formula & symmetry & system & functional & remark & result \\
\hline
Li8VO6 & R-3 & - & PBE+U & - & max. atomic spin moment m_s 1.115 μ_B \\
monoclinic CaMnSSe & Cm & -0.8% strain applied along the [100] axis & AM05 & - & max. atomic spin moment m_s 4.244 μ_B \\
EuAuSn2 & Cmcm & - & PBE+U & - & max. atomic spin moment m_s 6.750 μ_B \\
tetragonal ThCo2Ge2 & P4/nmm & in the ferromagnetic phase & LDA & doubtful & max. atomic spin moment m_s 0.037 μ_B \\
monoclinic K2V9O19 & C2/m & - & r2SCAN & - & max. atomic spin moment m_s 1.430 μ_B \\
cubic Mg3VO4 & Pm-3m & - & PBEsol & - & max. atomic spin moment m_s 1.997 μ_B \\
orthorhombic Ba4Co2Sb2O9 & Fmmm & - & PBE+U & - & max. atomic spin moment m_s 2.260 μ_B \\
orthorhombic MnNbO4 & Cmmm & - & SCAN & not the ground state & max. atomic spin moment m_s 3.644 μ_B \\
cubic Cs3HoBr6 & Fm-3m & - & PBEsol & - & max. atomic spin moment m_s 3.759 μ_B \\
tetragonal NiAs2O4 & P42/mbc & - & PBE+U & - & max. atomic spin moment m_s 1.790 μ_B \\
monoclinic CuFeTa2O7 & C2 & - & PBE & - & max. atomic spin moment m_s 3.623 μ_B \\
tetragonal Na4IrO4 & I4/m & -1.2% strain applied along the [110] axis & LDA & - & max. atomic spin moment m_s 1.267 μ_B; E(ε) − E(0) 0.706 meV/atom; uniaxial normal stress (compression negative) -1.348 GPa \\